Calculated properties

r2SCAN run on YAu3Ga3 [P21/m] finished: average QTAIM atomic volume of Y = 15.5 Å³, average QTAIM atomic volume of Au = 23.5 Å³, average QTAIM atomic volume of Ga = 15.4 Å³
r2SCAN run on tricalcium uranate [P21/c] finished: average QTAIM atomic volume of Ca = 12.0 Å³, average QTAIM atomic volume of U = 14.0 Å³, average QTAIM atomic volume of O = 15.2 Å³
r2SCAN run on NiPd2Zn5 [I4/mmm] finished: average QTAIM atomic volume of Ni = 13.2 Å³, average QTAIM atomic volume of Pd = 16.7 Å³, average QTAIM atomic volume of Zn = 12.0 Å³
r2SCAN+U run on Ba2CoPdO6 [C2/m] finished: average QTAIM atomic volume of Ba = 22.0 Å³, average QTAIM atomic volume of Co = 7.0 Å³, average QTAIM atomic volume of Pd = 10.4 Å³, average QTAIM atomic volume of O = 12.2 Å³
r2SCAN run on Sr3MgSiN4 [Pnna] finished: average QTAIM atomic volume of Sr = 18.1 Å³, average QTAIM atomic volume of Mg = 5.4 Å³, average QTAIM atomic volume of Si = 3.7 Å³, average QTAIM atomic volume of N = 19.9 Å³
r2SCAN run on La2RhCuAu [P21/m] finished: average QTAIM atomic volume of La = 23.1 Å³, average QTAIM atomic volume of Rh = 23.9 Å³, average QTAIM atomic volume of Cu = 16.0 Å³, average QTAIM atomic volume of Au = 30.0 Å³
r2SCAN run on Ca2YMg5 [I4/mmm] finished: average QTAIM atomic volume of Ca = 17.7 Å³, average QTAIM atomic volume of Y = 27.0 Å³, average QTAIM atomic volume of Mg = 32.1 Å³
r2SCAN run on Ca2Au6GeSi [Pmmn] finished: average QTAIM atomic volume of Ca = 14.7 Å³, average QTAIM atomic volume of Au = 25.6 Å³, average QTAIM atomic volume of Ge = 19.5 Å³, average QTAIM atomic volume of Si = 12.8 Å³
r2SCAN run on La2Pt4InGa3 [P-4m2] finished: average QTAIM atomic volume of La = 21.4 Å³, average QTAIM atomic volume of Pt = 24.6 Å³, average QTAIM atomic volume of In = 18.2 Å³, average QTAIM atomic volume of Ga = 14.4 Å³
r2SCAN run on ScPd4In3 [I4/mmm] finished: average QTAIM atomic volume of Sc = 10.5 Å³, average QTAIM atomic volume of Pd = 19.6 Å³, average QTAIM atomic volume of In = 16.8 Å³
r2SCAN run on Ti4Nb4Zn [I4/mmm] finished: average QTAIM atomic volume of Ti = 12.9 Å³, average QTAIM atomic volume of Nb = 20.4 Å³, average QTAIM atomic volume of Zn = 19.3 Å³
r2SCAN run on Ti3Ni2Ga3 [P-62m] finished: average QTAIM atomic volume of Ti = 10.2 Å³, average QTAIM atomic volume of Ni = 15.7 Å³, average QTAIM atomic volume of Ga = 17.7 Å³